| Crystal | System | Theory | Remark | Energy relative to its polar form at 2 V/nm [meV per 5-atom cell] |
|---|---|---|---|---|
| α-In2Se3-type monolayer of Al2Se3 at the transition state of uniform reversal with its dipole opposite to the polar form's | the polar form is taken with its fourfold metal below and sixfold above, in an applied vertical field D/ε0, positive upward, atoms held fixed | PBEsol | not checked against measurements | 28.23 |